Calculated properties

- tetragonal Ba2Ca6Zn3Ag (I4mm, #107): MS-B86bl (remark: doubtful: it includes the strain energy of another functional's geometry) enthalpy of formation -0.12 eV atom⁻¹
- Mg4Au2In (R-3m): BEEF-vdW enthalpy of formation -0.34 eV atom⁻¹
- orthorhombic SnPb3Se2Te2 (Fmm2, #42): LDA (remark: doubtful: it includes the strain energy of another functional's geometry) enthalpy of formation -0.35 eV atom⁻¹
- cubic Cu2P (Fm-3m, #225): PET-OMat-S (machine-learned potential) enthalpy of formation -0.09 eV atom⁻¹